Within DFT-r2SCAN, a (10-11)-oriented Mg2RhZn3 surface (R-3m) (remark: on (10−11), C next to Mg, H to Mg and Rh) is found to have a kinetic barrier to dissociative adsorption of CH4 gas with the r2SCAN meta-GGA of 1.387 eV and a r²SCAN transition state energy for dissociative chemisorption of CH4 of 1.39 eV. Within DFT-r2SCAN, a (12-32)-oriented Sr3MoO6 surface (R-3) (remark: on (12−32), C next to Sr, H to O and Sr) is found to have a kinetic barrier to dissociative adsorption of CH4 gas with the r2SCAN meta-GGA of 0.31 eV, a dissociation barrier of adsorbed CH4 (r2SCAN) of 0.53 eV and a r²SCAN transition state energy for dissociative chemisorption of CH4 of 0.31 eV.